{"compound": "TaNbO5", "space_group": "P21/m", "system": "(010) surface, 3.8 Å film", "method": "DFT (PBEsol)", "ionisation energy [eV]": 6.8}
{"compound": "Br2Cl4Rb2Zr(010)", "space_group": "C2/m", "system": "film thickness 7.2 Å", "method": "r2SCAN meta-GGA", "ionisation energy [eV]": 7.3}
{"compound": "HgS2Sn(10-10)", "space_group": "P-3m1", "system": "film thickness 12.6 Å", "method": "r2SCAN meta-GGA", "ionisation energy [eV]": 5.5}
{"compound": "Pt3Se5Te", "space_group": "R3", "system": "sheet, 2-layer-thick film", "method": "rVV10", "remark": "doubtful", "ionisation energy [eV]": 5.2}
{"compound": "BrI2Na3(001)", "space_group": "Immm", "system": "film thickness 13.3 Å", "method": "r2SCAN meta-GGA", "ionisation energy [eV]": 6.0}
{"compound": "BiFO3S(010)", "space_group": "P21/m", "system": "film thickness 14.2 Å", "method": "DFT (PBEsol)", "ionisation energy [eV]": 6.3}
{"compound": "AsNbO5(100)", "space_group": "P4/n", "system": "film thickness 16.5 Å", "method": "r2SCAN meta-GGA", "ionisation energy [eV]": 8.1}
{"compound": "AuCsF6(11-20)", "space_group": "R-3", "system": "film thickness 4.0 Å", "method": "DFT (PBEsol)", "ionisation energy [eV]": 8.5}
{"compound": "At3KRb2(11-20)", "space_group": "P-3m1", "system": "film thickness 10.4 Å", "method": "BEEF-vdW", "ionisation energy [eV]": 5.3}
{"compound": "PS4Sc", "space_group": "P-1", "system": "sheet, 2-layer-thick film", "method": "HISS", "ionisation energy [eV]": 7.6}
{"compound": "brookite O2Ti(010)", "system": "film thickness 9.2 Å", "method": "DFT (PBEsol)", "ionisation energy [eV]": 7.9, "experimental value": "O2Ti (phase not stated): ionisation energy 7.3 eV"}
{"compound": "ZrSe2Cl2", "system": "F substituting for Cl in a sheet, 25% F", "method": "DFT (PBEsol)", "ionisation energy [eV]": 5.8}
{"compound": "Mg2RaS3(010)", "space_group": "Immm", "system": "film thickness 13.0 Å", "method": "HSE06 hybrid DFT", "ionisation energy [eV]": 5.3}
{"compound": "ordered CdS0.5Se0.5(100)", "space_group": "Pmmn", "system": "film thickness 7.8 Å", "method": "rMS-RPBEl", "ionisation energy [eV]": 5.0}
{"compound": "CdI6Sn2", "space_group": "C2/m", "system": "sheet, 2-layer-thick film", "method": "HSE06+D3", "ionisation energy [eV]": 6.2}
{"compound": "CsSe3Sn(100)", "space_group": "P-1", "system": "film thickness 11.8 Å", "method": "DFT (PBEsol)", "ionisation energy [eV]": 5.2}